Computed values

1. β-HgS (F-43m), (110) surface, 6.3 Å film: WC valence band maximum below the vacuum level 5.3 eV [experiment: HgS (phase not stated): ionisation energy 5.9 eV (photoelectric threshold)]
2. (001)-oriented Ge$_{6}$Si surface (C2/m, monoclinic), 9.2 Å film, hydrogen-capped: r²SCAN+rVV10 valence band maximum below the vacuum level 4.5 eV
3. (11$\bar{2}$0)-oriented ZnLa$_{2}$P$_{2}$Te surface (P$\bar{6}$m2, hexagonal), 6.9 Å film: DFT-PBE valence band maximum below the vacuum level 4.0 eV
4. (100)-oriented titanium orthosilicate surface (Cmmm, orthorhombic), 12.6 Å film: BLYP valence band maximum below the vacuum level 7.3 eV
5. ordered WS$_{1.25}$Se$_{0.75}$ (Cm, monoclinic), two-dimensional structure, 2 layers: PBE+D3(BJ) (remark: doubtful) valence band maximum below the vacuum level 4.5 eV
6. CdBiO2Br (P21/m), (010) surface, 8.4 Å film: PBE+D3(BJ) valence band maximum below the vacuum level 6.3 eV
7. WSSe (P3m1), sheet, 3 layers: PBE+D3(BJ) (remark: doubtful) valence band maximum below the vacuum level 4.5 eV
8. (010)-oriented SnGe$_{2}$SeTe$_{2}$ surface (P3m1, trigonal), 8.5 Å film: DFT-PBE valence band maximum below the vacuum level 4.7 eV
9. InGaSe2 (P63mc), sheet, 1 layer: PBE+D3(BJ) (remark: doubtful) valence band maximum below the vacuum level 6.0 eV
10. (110)-oriented Pb$_{3}$Se$_{2}$Te surface (I4/mmm, tetragonal), 9.3 Å film: DFT-PBE valence band maximum below the vacuum level 4.3 eV
11. (11$\bar{2}$0)-oriented wurtzite zinc monosulfide surface (P6$_{3}$mc, hexagonal), 7.6 Å film: HSE06@PBE valence band maximum below the vacuum level 7.0 eV [experiment: ZnS (phase not stated): ionisation energy 7.5 eV (photothreshold)]
12. SnGe (R-3m), (0001) surface, 7.1 Å film, hydrogen-capped: DFT-PBEsol valence band maximum below the vacuum level 4.6 eV